PET-MAD-S 1.6 (machine-learned potential) predicts that BiCu (P63/mmc) (+2.4% strain applied along the [1-100] axis) has a volume of 21 Å³/atom.
DFT-PBEsol gives Ag3In (P-3m1) (remark: without LO-TO splitting) a highest zone-center phonon frequency of 169 cm-1.